First-principles data

With DFT (r2SCAN), we obtain for the (Sr(La) + Y(La)) complex in hexagonal La2O3 (charge -1, atom: Sr with 7 O at 2.44 to 2.90 Å, part of the defect) a Bader charge of Sr (ground state) of 1.57 e.